Si, carbon interstitial, charge -1, spin 1/2, about Cs symmetry, nucleus: Si with 4 Si at 2.37 to 2.44 Å, 3.36 Å from the atom with the most spin by HSE (remark: the isotropic part lacks core polarization) => isotropic ²⁹Si hyperfine coupling a -61.4 MHz, axial ²⁹Si hyperfine coupling b (A∥ = a + 2b) 2.50 MHz
Si2N2O (Cmc21), Al on Si's site next to interstitial H, charge +1, spin 1/2, about C1 symmetry, nucleus: Si with 1 O at 1.61 Å and 3 N at 1.70 to 1.77 Å, 1.77 Å from the atom with the most spin by HSE (remark: the isotropic part lacks core polarization) => isotropic ²⁹Si hyperfine coupling a 26.1 MHz, axial ²⁹Si hyperfine coupling b (A∥ = a + 2b) 0.38 MHz
4H-SiC, phosphorus substituting for silicon paired with a vacant silicon site, 4H polytype, charge -1, spin 1, on the hexagonal site of Si and the quasi-cubic site of Si, about Cs symmetry, nucleus: Si with 4 C at 1.82 to 1.90 Å, 1.82 Å from the atom with the most spin, mean of 2 alike by r²SCAN on HSE06 geometries (remark: the isotropic part lacks core polarization) => isotropic ²⁹Si hyperfine coupling a 13.9 MHz, axial ²⁹Si hyperfine coupling b (A∥ = a + 2b) 0.12 MHz
β-Si3N4 (P63/m), interstitial Fe, charge +2, spin 2, about Ci symmetry, nucleus: Si with 4 N at 1.70 to 1.77 Å, 2.83 Å from the atom with the most spin, mean of 2 alike, the lower in isotropic coupling's size of 2 such by HSE (remark: the isotropic part lacks core polarization) => isotropic ²⁹Si hyperfine coupling a 0.18 MHz, axial ²⁹Si hyperfine coupling b (A∥ = a + 2b) -0.64 MHz
zincblende SiGe, phosphorus substituting for germanium paired with a vacant silicon site, an ordered alloy, charge 0, spin 1/2, about Cs symmetry, nucleus: Si with 4 Ge at 2.40 to 2.41 Å, 6.1 Å from the atom with the most spin, mean of 2 alike by r²SCAN on HSE06 geometries (remark: the isotropic part lacks core polarization) => isotropic ²⁹Si hyperfine coupling a -14.1 MHz, axial ²⁹Si hyperfine coupling b (A∥ = a + 2b) -2.47 MHz
HfSiO₄ (I4₁/amd), fluorine substituting for oxygen, charge 0, spin 1/2, about Cs symmetry, nucleus: Si with 4 O at 1.64 to 1.66 Å and 1 Si at 2.66 Å, 2.66 Å from the atom with the most spin by HSE (remark: this charge is never the stable one; the isotropic part lacks core polarization) => isotropic ²⁹Si hyperfine coupling a 0.15 MHz, axial ²⁹Si hyperfine coupling b (A∥ = a + 2b) -7.31 MHz
α-quartz SiO2 (P3221), P on Si's site next to interstitial O, charge 0, spin 1/2, about C2 symmetry, nucleus: Si with 4 O at 1.61 Å, 3.39 Å from the atom with the most spin by HSE (remark: the isotropic part lacks core polarization) => isotropic ²⁹Si hyperfine coupling a 0.01 MHz, axial ²⁹Si hyperfine coupling b (A∥ = a + 2b) -0.33 MHz
GaN, silicon substituting for gallium paired with a vacant gallium site, charge 0, spin 1, about C1 symmetry, nucleus: Si with 4 N at 1.70 to 1.80 Å, part of the defect, 5.15 Å from the atom with the most spin by PBEsol on HSE06 geometries (remark: the ground state is unsure; the isotropic part lacks core polarization) => isotropic ²⁹Si hyperfine coupling a 0.26 MHz, axial ²⁹Si hyperfine coupling b (A∥ = a + 2b) -0.12 MHz